Computed values

Compound & Symmetry & System & Functional & Remark & Net moment [μB per atom] & measured \\
\hline
Li4Nb3Mn3Te2O16 & Cm & +1.2% uniaxial strain along [010] & PBE & not the ground state & 0.50 & - \\
TiBiFe2O6 & R3 & -2.25% uniaxial strain along [0001] & r2SCAN & not the ground state & 0.90 & - \\
Tl2CrO2F & P-3m1 & - & PBE+U & - & 0.50 & - \\
MnPd$_{2}$Li & Fm$\bar{3}$m & cell parameters taken from MnPd$_{2}$Sb & MS2 & - & 1.19 & - \\
KCuMnN$_{2}$ & P$\bar{4}$m2 & - & PBEsol & - & 0.58 & - \\
spinel CdCr$_{2}$Se$_{4}$ & Fd$\bar{3}$m & - & LDA & - & 0.86 & saturation moment per atom = 0.86 μB (spinel, 4.2 K) \\
CrNbO4 & Cmmm & +2.25% uniaxial strain along [010] & PBE & - & 0.50 & - \\
Co$_{7}$Pd$_{3}$ & P3m1 & - & PBE & - & 1.31 & - \\